DFT results

Formula & System & Theory & Remark & Adlayer thickness from the outermost atom of the uncoated surface to that of the adsorbates, disregarding hydrogen [Å] \\
\hline
bare TiO₂(110) in the rutile structure & ordered monolayer of the phosphonic acid C6H6F9O3P (R-PO(OH)2 → RPO3H* + H*, R = 1H,1H,2H,2H-perfluorohexyl, H* on a surface anion), 2.09 molecules/nm², 2 per cell & rev-vdW-DF2 & this kind of calculation missed its lab check; sensitive to the slab's thickness & 6.5 \\
bare Rh(111) surface & ordered monolayer of the carboxylic acid C12H25NO2 (R-COOH → RCOO* + ½ H2, R = 11-aminoundecyl), 4.6 molecules/nm², 2 per cell & rev-vdW-DF2 & this kind of calculation missed its lab check & 14.9 \\
bare Ag(111) surface & ordered monolayer of the phosphonic acid C7H9O3P (R-PO(OH)2 → RPO3H* + ½ H2, R = benzyl), 4.63 molecules/nm², 2 per cell & rev-vdW-DF2 & this kind of calculation missed its lab check & 8.2 \\
clean monoclinic ZrO₂(001) & ordered monolayer of the sulfonic acid C10H5F17O3S (R-SO3H → RSO3* + H*, R = 1H,1H,2H,2H-perfluorodecyl, H* on a surface anion), 1.86 molecules/nm², 1 per cell & rev-vdW-DF2 & this kind of calculation missed its lab check; includes a rearrangement of the surface & 9.6 \\